Simulation summary

compound & symmetry & method & volume [Å^3/atom] \\
\hline
PtAg2Au5 & Pbam & r2SCAN & 17.1 \\
V3Co3Pt2 & Pmmm & r2SCAN & 12.8 \\
Fr2Sr2BiSb & No. 99 & r²SCAN+rVV10 & 49.0 \\
K2GaSb2 & No. 62 & r²SCAN+rVV10 & 35.1 \\
Nb12ZnIn3 & No. 47 & r2SCAN & 18.3 \\
CuMgPdO4 & No. 74 & r²SCAN+U & 11.0 \\
CsEuInTe3 & No. 63 & r²SCAN+rVV10 & 40.0 \\
Ce3Pu2O9 & No. 119 & r2SCAN & 14.6 \\
TaRuSi & No. 62 & r2SCAN & 14.6 \\
Rb2PbCdCl6 & No. 225 & r²SCAN+rVV10 & 31.3 \\
RuPt4 & No. 87 & r2SCAN & 14.9 \\
Pd2Ag4Au5 & No. 12 & r2SCAN & 17.4 \\
CsNiRhF6 & No. 149 & r²SCAN+U & 17.9 \\
ordered Ba0.25Sr0.75 & No. 166 & r2SCAN & 57.7 \\
Ti2MnRh3 & No. 123 & r2SCAN & 14.6 \\
MgRh6Sb4 & No. 187 & r2SCAN & 17.8 \\
SrPdSb & No. 187 & r²SCAN+rVV10 & 26.8 \\
LaZnAl2 & No. 62 & r2SCAN & 22.3 \\
Sm5Ge3C & No. 193 & r2SCAN & 24.2 \\
Ra2LuMoO6 & No. 71 & r²SCAN+U & 15.0 \\
Mg3Ag3Zn2Ga & No. 189 & r2SCAN & 17.1 \\
Ba4Rh3O10 & No. 14 & r2SCAN & 14.9 \\
Mn2Rh & Cmcm & r2SCAN & 13.9 \\
BaAl2Se2S2 & No. 66 & r²SCAN+rVV10 & 27.0 \\
Mg3PdAu2Ga3 & No. 189 & r2SCAN & 17.1 \\
NaAgS2O3·H2O & No. 7 & r2SCAN & 13.6 \\
AsSeCl & No. 14 & r²SCAN+rVV10 & 25.9 \\
SrMg2AuSi & No. 107 & r2SCAN & 22.9 \\
Ra2CmOsO6 & No. 225 & r2SCAN & 15.7 \\
Zr2MoCu & No. 123 & r2SCAN & 18.0 \\
LaCu3Al5 & Cmcm & r2SCAN & 17.2 \\
Ca3La2PuN6 & C2/m & r2SCAN & 16.1 \\